{"compound": "MgCoO3", "space_group": "R-3", "system": "(0001) surface, 18.0 Å film", "method": "optPBE-vdW", "electron work function [eV]": 7.11}
{"compound": "TiNiGe2", "space_group": "P4/nmm, #129", "system": "(100) face, 3.7 Å thick layer", "method": "HSE03", "electron work function [eV]": 4.60}
{"compound": "ordered PdIn0.5Ga0.5", "space_group": "P4/mmm, #123", "system": "(110) face, 8.7 Å thick layer", "method": "DFT-PBEsol", "electron work function [eV]": 4.60}
{"compound": "B1 plutonium antimonide", "system": "(001) face, 12.3 Å thick layer", "method": "HSE12", "electron work function [eV]": 4.31}